Simulation summary

Compound	System	Theory	Remark	Quadrupole coupling C_Q of ⁷¹Ga [MHz]	Field-gradient asymmetry η
gallium zinc oxide (amorphous, 5 Ga per 1 Zn)	Ga atom (bonded to 4 O; 3.70 Å from the defect) at interstitial H (charge -1; as a hydroxyl; nearest metals Ga at 2.5 Å, Zn at 2.6 Å, Ga at 2.7 Å, Zn at 2.8 Å and Ga at 3.0 Å)	r²SCAN	such values missed their lab check; a learned potential made the glass; metals trap two of the electrons	-25.9	0.87